Simulation summary

[r2SCAN+rVV10] trigonal CF2Sc2 (P-3m1, trigonal), at 600 K: κ_L = 5.0 W/m-K, isotopically pure lattice thermal conductivity = 5.0 W/m-K, lattice contribution to the thermal conductivity with 100 nm grains = 4.5 W/m-K, lattice contribution to the thermal diffusivity = 1.6 mm²/s, volumetric heat capacity at constant volume = 3.21 MJ/(m³ K), heat-capacity-weighted anharmonic phonon linewidth as a percentage of frequency = 5.4
[r2SCAN + SOC] Zn3O(SO4)2 (Cmcm), holes: thermoelectric power (TEP) at 600 K with doping of 1e+18 per cubic centimetre = 694 μV/K, thermoelectric power (TEP) at 600 K with doping of 1e+19 per cubic centimetre = 495 μV/K, thermoelectric power (TEP) at 600 K with doping of 1e+20 per cubic centimetre = 299 μV/K, thermoelectric power (TEP) at 600 K with doping of 1e+21 per cubic centimetre = 112 μV/K
[HSE06 + SOC] orthorhombic La2MgS5Zn (Cmc21, orthorhombic), conduction electrons: thermoelectric power (TEP) at 300 K with doping of 1e+18 per cubic centimetre = -442 μV/K, thermoelectric power (TEP) at 300 K with doping of 1e+19 per cubic centimetre = -247 μV/K, thermoelectric power (TEP) at 300 K with doping of 1e+20 per cubic centimetre = -86 μV/K
[r2SCAN+rVV10] orthorhombic MgCl2·H2O (Pnma, orthorhombic): average on-site force constant of Mg = 119 N/m, average on-site force constant of O = 598 N/m, average on-site force constant of H = 272 N/m, average on-site force constant of Cl = 72 N/m